{"compound": "bare W(110) versus amorphous Si₃N₄ with 4.3 NH₂ and 4.3 NH per nm²", "system": "initial uptake of bis(tert-butylimido)bis(dimethylamido)molybdenum after the inhibitor bis(dimethylamino)dimethylsilane (100 Pa; a layer with a one-molecule gap in each cell wherever it stays), precursor gas at 10 Pa", "method": "transition-state theory on rev-vdW-DF2//r2SCAN+rVV10 (no better than guessing on published processes)", "remark": "this method missed its lab check on sticking probabilities; first steps on ideal surfaces, not a film's selectivity; one patch of a glass that a learned potential made; the slab has a lower form; this approach missed its lab check on selectivity; uptake on W(110) may be too high", "log10 of the uptake rate ratio of W(110) to Si₃N₄ at 150 °C": 6.9, "log10 of the uptake rate ratio of W(110) to Si₃N₄ at 250 °C": 7.3, "log10 of the uptake rate ratio of W(110) to Si₃N₄ at 350 °C": 7.6}